Task: estimate the r2SCAN+U+rVV10 result for TiCrMnO₇ in P3̄ (remark: the magnetic order is undecided).
Answer: largest local moment 2.58 μ_B, μ0M 0.31 T and ferromagnetic stabilization energy relative to the lowest competing magnetic order 0.0 meV per magnetic atom

Q: What does DFT-HSE06 give for SnMgSe₂ in Pnma?
A: The computed VBM–CBM gap is 2.42 eV.

Q: What does r2SCAN+rVV10 give for BaTeCl in Cmce?
A: The formation energy is -2.22 eV/atom.

Task: estimate the the Bethe-Salpeter equation (on r2SCAN's bands) result for BiAg₂IClF₃ in P1̄.
Answer: Eb^BSE (lowest singlet exciton) 0.499 eV, energy offset ΔE of the lowest optically bright exciton from the lowest singlet state 0.000 meV, splitting between the lowest singlet and the first non-dark singlet 0.000 meV, total oscillator strength of the first bright excitonic transition 0.47 per nm³ and f_osc (first bright exciton, optimal polarization) 1.4 per nm³

Q: What does r2SCAN+rVV10 give for a (21̄1̄3) slab of MoPb₁₂KS₁₄ in R3̄?
A: The E_surf is 0.44 J/m².

Q: What does r2SCAN+rVV10 give for a (100) slab of BiPtCa in F4̄3m?
A: The E_surf is 1.00 J/m².

Q: What does r2SCAN+rVV10, against HSE06's band edges give for S incorporated on the Cl sublattice in SnPbK₂Br₂Cl₄ in P1?
A: The depth of the deepest CTL from the closest band edge is 0.77 eV and the dopant acceptor ionization energy EA − EV is 0.77 eV.

Task: estimate the DFT-HSE06 result for Al₂Mg₅Te₄Se₄ in I4̄m2.
Answer: computed VBM–CBM gap 2.83 eV

Task: estimate the r2SCAN+rVV10 result for HgBe3Te4 in P63mc.
Answer: average volume per atom 25.1 Å³/atom

Q: What does DFT-r2SCAN give for In₂₄Ru₈H in Immm (NM calculation)?
A: The computed VBM–CBM gap is 0.00 eV.

Task: estimate the DFT-r2SCAN result for Cu4In4PTe7 in F-43m.
Answer: incompressibility 52 GPa

Q: What does DFT-HSE06 give for InY₂KSe₄ in P2/m?
A: The computed VBM–CBM gap is 1.43 eV.